Relaxed structures from a DFT study of the reaction I* + H* → HI(g) (recombinative desorption) at two neighbouring top atoms (Ge-I and Sn-H) on otherwise H-covered Ge(111)

They can include metastable forms and reference structures, such as a clean host or a free molecule. Learned potentials proposed many of the starting structures, and made any amorphous part.

A slab (Ge71H17ISn), relaxed in r2SCAN+rVV10 with the first 27 atoms held:
90
Lattice="12.0007 0 0 -6.0004 10.3929 0 0 0 30" pbc="T T F"
H 0 0 6
H 4 0 6
H 8.001 0 6
H -2 3.464 6
H 2 3.464 6
H 6 3.464 6
H -4 6.929 6
H 0 6.929 6
H 4 6.929 6
Ge 0 0 7.54
Ge 4 0 7.54
Ge 8.001 0 7.54
Ge -2 3.464 7.54
Ge 2 3.464 7.54
Ge 6 3.464 7.54
Ge -4 6.929 7.54
Ge 0 6.929 7.54
Ge 4 6.929 7.54
Ge 0 2.309 8.357
Ge 4 2.309 8.357
Ge 8.001 2.309 8.357
Ge -2 5.774 8.357
Ge 2 5.774 8.357
Ge 6 5.774 8.357
Ge -4 9.238 8.357
Ge 0 9.238 8.357
Ge 4 9.238 8.357
Ge 0.002 2.307 10.796
Ge 4.003 2.306 10.795
Ge 8.004 2.307 10.795
Ge -1.996 5.772 10.795
Ge 2.002 5.772 10.795
Ge 6.004 5.772 10.791
Ge -3.997 9.238 10.792
Ge 0.003 9.237 10.794
Ge 4.003 9.238 10.794
Ge 2.003 1.151 11.615
Ge 6.005 1.152 11.613
Ge 10.006 1.153 11.619
Ge 0.004 4.615 11.617
Ge 4.005 4.616 11.606
Ge 8.005 4.617 11.608
Ge -1.996 8.082 11.608
Ge 2.004 8.082 11.611
Ge 6.006 8.081 11.603
Ge 4.009 4.614 14.049
Ge 6.011 8.082 14.045
Ge 2.007 1.146 14.062
Ge 6.008 1.15 14.059
Ge 10.007 1.151 14.069
Ge 0.005 4.614 14.066
Ge 8.007 4.615 14.051
Ge -1.998 8.083 14.052
Ge 2.007 8.082 14.057
Ge -1.997 3.462 14.885
Ge 2.013 3.458 14.872
Ge 6.009 3.461 14.872
Ge -3.993 6.923 14.87
Ge 0.004 6.927 14.868
Ge 4.013 6.925 14.859
Ge -5.992 10.383 14.883
Ge -1.99 10.388 14.88
Ge 2.008 10.388 14.883
Ge 2.083 3.475 17.313
Ge 6.012 3.461 17.311
Ge 9.939 3.502 17.324
Ge -3.993 6.925 17.309
Ge -0.013 6.934 17.311
Ge 4.035 6.934 17.301
Ge 6.01 10.308 17.321
Ge -1.992 10.388 17.321
Ge 2.013 10.387 17.326
Ge 2.027 5.79 18.022
Ge 4.045 2.304 18.111
Ge 7.986 2.307 18.106
Ge -2.011 5.788 18.109
Ge 6.017 5.764 18.104
Ge -3.98 9.209 18.103
Ge 0.011 9.236 18.11
Ge 4.003 9.211 18.112
Sn 0.006 2.305 18.301
H 4.036 2.306 19.65
H 7.99 2.313 19.647
H -2.007 5.791 19.649
H 6.018 5.771 19.644
H -3.982 9.207 19.644
H 0.006 9.228 19.65
H 4.017 9.203 19.651
H 0.01 2.278 20.019
I 2.029 5.779 20.59
